First-principles data

Task: estimate the PBE0@PBE result for MgZn$_3$S$_2$Se$_2$ (space group P3m1) (+1% axial strain in the [1$\bar{1}$00] direction).
Answer: calculated lowest direct bandgap 3.356 eV

Task: estimate the PBEsol result for lead indium tantalate (space group P4/mmm).
Answer: calculated lowest direct bandgap 2.227 eV

Q: What does r2SCAN+rVV10 give for Y$_3$TaO$_7$ (space group C222$_1$)?
A: The calculated lowest direct bandgap is 4.261 eV.

Q: What does GW (G₀W₀@PBE) give for 3C-SiC (space group F-43m)?
A: The calculated lowest direct bandgap is 5.608 eV.
As measured, it has a smallest direct gap of 6.0 eV (cubic, 300 K).